Task: estimate the r2SCAN+U+rVV10 result for FrWCl6 (space group C2/c).
Answer: hull distance 0.0 meV atom⁻¹ and density 4.48 g/cm3